First-principles data

Calculations on the Mo-O pair (Mo on Ru's site and interstitial O) in Ru [P63/mmc] (96-site supercell, 1.92 Å apart, sharing no host neighbours, O beside 3 Ru) with DFT-r2SCAN yield a closest O-Ru contact of 1.87 Å.